Calculations on the band of the O-H stretch of hydrogen-bonded OH bonded to Hf and Si (one mode per cell) at the reacting site before the step O-HfCl3* + MeNH2 → O-HfCl2(NHMe)* + HCl (earlier: HfCl4 binds at O-H and loses Cl as HCl) on α-cristobalite SiO<sub>2</sub>(101) surface with 4.9 single silanol groups per nm² (1.6 nm² surface cell) with rev-vdW-DF2 yield an average length of the stretching bonds of 0.990 Å.